DFT results

Task: estimate the r2SCAN result for trigonal hafnium(IV) oxide (space group P-3m1).
Answer: calculated band gap 5.05 eV
When HfO2 (phase not stated) is measured, the band gap is 5.6 eV.

Q: What does mBJ give for tetragonal PbCu$_2$O$_2$ (space group I4$_1$/amd) (remark: doubtful)?
A: The hole mass (harmonic mean over directions) is 1.930 m_e.

Q: What does PBEsol give for orthorhombic Hg$_3$PSb (space group Pmm2)?
A: The formation energy is 0.25 eV per atom.

Q: What does PBE give for hexagonal TaTiN$_2$ (space group P-6)?
A: The density is 9.604 g/cm³, the mean distance to the nearest neighbour is 2.059 Å, the lattice constant a is 5.163 Å, the lattice constant c is 5.770 Å and the mean distance from the Ti site to its first shell of neighbours is 2.120 Å.